Computed values

Task: estimate the transition-state theory on PBE0-D3(BJ) result for the gas-phase reaction MoMe6 + H2O → MoMe5(OH) + CH4 (remark: not checked against measurements; the barrier from the reactants' complex may be much higher).
Answer: log10(k_obs/s⁻¹) under pseudo-first-order conditions, 100 Pa co-reactant, 200 °C -4.6, log10(k_obs/s⁻¹) under pseudo-first-order conditions, 100 Pa co-reactant, 300 °C -3.4 and log10(k_obs/s⁻¹) under pseudo-first-order conditions, 100 Pa co-reactant, 400 °C -2.6

Task: estimate the transition-state theory on CCSD(T)//PBE0-D3(BJ) result for the gas-phase reaction TiCp2Me2 + HF → TiCp2MeF + CH4 (remark: not checked against measurements; the barrier from the reactants' complex may be much higher).
Answer: log10(k_obs/s⁻¹) under pseudo-first-order conditions, 100 Pa co-reactant, 200 °C -1.3, log10(k_obs/s⁻¹) under pseudo-first-order conditions, 100 Pa co-reactant, 300 °C -0.6 and log10(k_obs/s⁻¹) under pseudo-first-order conditions, 100 Pa co-reactant, 400 °C -0.1

Q: What does transition-state theory on r2SCAN-D4//PBE0-D3(BJ) give for the gas-phase reaction TiCp(NMe2)3 + SiH4 → TiCpH(NMe2)2 + SiH3(NMe2) (remark: not checked against measurements; a lower saddle may have been missed)?
A: The log10(k_obs/s⁻¹) under pseudo-first-order conditions, 100 Pa co-reactant, 200 °C is -8.4, the log10(k_obs/s⁻¹) under pseudo-first-order conditions, 100 Pa co-reactant, 300 °C is -6.8 and the log10(k_obs/s⁻¹) under pseudo-first-order conditions, 100 Pa co-reactant, 400 °C is -5.6.

Task: estimate the transition-state theory on ωB97M(2)//PBE0-D3(BJ) result for the gas-phase reaction Sn(iPr)(NMe2)3 + NH3 → Sn(NH2)(NMe2)3 + C3H8 (remark: not checked against measurements; the barrier from the reactants' complex may be much higher).
Answer: log10(k_obs/s⁻¹) under pseudo-first-order conditions, 100 Pa co-reactant, 200 °C -17.0, log10(k_obs/s⁻¹) under pseudo-first-order conditions, 100 Pa co-reactant, 300 °C -13.5 and log10(k_obs/s⁻¹) under pseudo-first-order conditions, 100 Pa co-reactant, 400 °C -11.1

Task: estimate the transition-state theory on PBE0-D3(BJ) result for the gas-phase reaction Co(acac)3 + H2 → CoH(acac)2 + Hacac (acac: acetylacetonato) (remark: not checked against measurements; oxidative addition wasn't searched).
Answer: log10(k_obs/s⁻¹) under pseudo-first-order conditions, 100 Pa co-reactant, 200 °C -12.4, log10(k_obs/s⁻¹) under pseudo-first-order conditions, 100 Pa co-reactant, 300 °C -9.1 and log10(k_obs/s⁻¹) under pseudo-first-order conditions, 100 Pa co-reactant, 400 °C -6.9

Task: estimate the transition-state theory on PBE0-D3(BJ) result for the gas-phase reaction GeEt4 + H2S → GeEt3(SH) + C2H6 (remark: not checked against measurements; the barrier from the reactants' complex may be much higher).
Answer: log10(k_obs/s⁻¹) under pseudo-first-order conditions, 100 Pa co-reactant, 200 °C -17.1, log10(k_obs/s⁻¹) under pseudo-first-order conditions, 100 Pa co-reactant, 300 °C -13.6 and log10(k_obs/s⁻¹) under pseudo-first-order conditions, 100 Pa co-reactant, 400 °C -11.1

Q: What does transition-state theory on ωB97M(2)//PBE0-D3(BJ) give for the gas-phase reaction ZrCp(NMe2)3 + NH3 → Zr(NH2)(NMe2)3 + CpH (remark: not checked against measurements; the barrier from the reactants' complex may be much higher)?
A: The log10(k_obs/s⁻¹) under pseudo-first-order conditions, 100 Pa co-reactant, 200 °C is -13.0, the log10(k_obs/s⁻¹) under pseudo-first-order conditions, 100 Pa co-reactant, 300 °C is -10.3 and the log10(k_obs/s⁻¹) under pseudo-first-order conditions, 100 Pa co-reactant, 400 °C is -8.4.

Task: estimate the transition-state theory on ωB97M(2)//PBE0-D3(BJ) result for the gas-phase reaction Rh(MeCp)(C2H4)2 + H2 → RhH(C2H4)2 + MeCpH (remark: not checked against measurements; the saddle lies below the separated products; far from the other functionals; oxidative addition wasn't searched).
Answer: log10(k_obs/s⁻¹) under pseudo-first-order conditions, 100 Pa co-reactant, 200 °C -16.3, log10(k_obs/s⁻¹) under pseudo-first-order conditions, 100 Pa co-reactant, 300 °C -12.8 and log10(k_obs/s⁻¹) under pseudo-first-order conditions, 100 Pa co-reactant, 400 °C -10.3

Q: What does transition-state theory on ωB97M(2)//PBE0-D3(BJ) give for the gas-phase reaction Ga(NEt2)3 + H2O → Ga(NEt2)2(OH) + HNEt2 (remark: not checked against measurements; the reactants first form a complex; the barrier from the reactants' complex may be much higher)?
A: The log10(k_obs/s⁻¹) under pseudo-first-order conditions, 100 Pa co-reactant, 200 °C is 4.0, the log10(k_obs/s⁻¹) under pseudo-first-order conditions, 100 Pa co-reactant, 300 °C is 3.6 and the log10(k_obs/s⁻¹) under pseudo-first-order conditions, 100 Pa co-reactant, 400 °C is 3.4.

Task: estimate the transition-state theory on CCSD(T)//ωB97M-V result for the gas-phase reaction WCl6 + SiH4 → WHCl5 + SiH3Cl (remark: not checked against measurements).
Answer: log10(k_obs/s⁻¹) under pseudo-first-order conditions, 100 Pa co-reactant, 200 °C -6.1, log10(k_obs/s⁻¹) under pseudo-first-order conditions, 100 Pa co-reactant, 300 °C -4.3 and log10(k_obs/s⁻¹) under pseudo-first-order conditions, 100 Pa co-reactant, 400 °C -3.0

Q: What does transition-state theory on ωB97M-V//PBE0-D3(BJ) give for the gas-phase reaction GeI4 + H2S → GeI3(SH) + HI (remark: not checked against measurements; the barrier from the reactants' complex may be much higher)?
A: The log10(k_obs/s⁻¹) under pseudo-first-order conditions, 100 Pa co-reactant, 200 °C is -12.3, the log10(k_obs/s⁻¹) under pseudo-first-order conditions, 100 Pa co-reactant, 300 °C is -9.6 and the log10(k_obs/s⁻¹) under pseudo-first-order conditions, 100 Pa co-reactant, 400 °C is -7.7.

Task: estimate the transition-state theory on ωB97M(2)//PBE0-D3(BJ) result for the gas-phase reaction Sb(OEt)3 + NH3 → Sb(NH2)(OEt)2 + EtOH (remark: not checked against measurements; the barrier from the reactants' complex may be much higher).
Answer: log10(k_obs/s⁻¹) under pseudo-first-order conditions, 100 Pa co-reactant, 200 °C -7.4, log10(k_obs/s⁻¹) under pseudo-first-order conditions, 100 Pa co-reactant, 300 °C -5.8 and log10(k_obs/s⁻¹) under pseudo-first-order conditions, 100 Pa co-reactant, 400 °C -4.7

Task: estimate the transition-state theory on ωB97M-V//PBE0-D3(BJ) result for the gas-phase reaction BiMe3 + HF → BiMe2F + CH4 (remark: not checked against measurements; the barrier from the reactants' complex may be much higher).
Answer: log10(k_obs/s⁻¹) under pseudo-first-order conditions, 100 Pa co-reactant, 200 °C -7.5, log10(k_obs/s⁻¹) under pseudo-first-order conditions, 100 Pa co-reactant, 300 °C -5.5 and log10(k_obs/s⁻¹) under pseudo-first-order conditions, 100 Pa co-reactant, 400 °C -4.2

Q: What does transition-state theory on CCSD(T)//PBE0-D3(BJ) give for the gas-phase reaction Ir(MeCp)(chd) + H2 → IrH(chd) + MeCpH (chd: 1,3-cyclohexadiene) (remark: not checked against measurements; the saddle lies below the separated products; oxidative addition wasn't searched)?
A: The log10(k_obs/s⁻¹) under pseudo-first-order conditions, 100 Pa co-reactant, 200 °C is -16.9, the log10(k_obs/s⁻¹) under pseudo-first-order conditions, 100 Pa co-reactant, 300 °C is -12.1 and the log10(k_obs/s⁻¹) under pseudo-first-order conditions, 100 Pa co-reactant, 400 °C is -8.8.

Q: What does transition-state theory on ωB97M(2)//PBE0-D3(BJ) give for the gas-phase reaction CoCp(CO)2 + HF → CoF(CO)2 + CpH (remark: not checked against measurements; the saddle lies below the separated products; far from the other functionals; a ground state's spin is unsure; the products need a change of spin; the barrier from the reactants' complex may be much higher)?
A: The log10(k_obs/s⁻¹) under pseudo-first-order conditions, 100 Pa co-reactant, 200 °C is -23.6, the log10(k_obs/s⁻¹) under pseudo-first-order conditions, 100 Pa co-reactant, 300 °C is -17.8 and the log10(k_obs/s⁻¹) under pseudo-first-order conditions, 100 Pa co-reactant, 400 °C is -13.7.

Q: What does transition-state theory on ωB97M(2)//PBE0-D3(BJ) give for the gas-phase reaction WF6 + NH3 → WF5(NH2) + HF (remark: not checked against measurements; the barrier from the reactants' complex may be much higher)?
A: The log10(k_obs/s⁻¹) under pseudo-first-order conditions, 100 Pa co-reactant, 200 °C is -7.5, the log10(k_obs/s⁻¹) under pseudo-first-order conditions, 100 Pa co-reactant, 300 °C is -5.7 and the log10(k_obs/s⁻¹) under pseudo-first-order conditions, 100 Pa co-reactant, 400 °C is -4.4.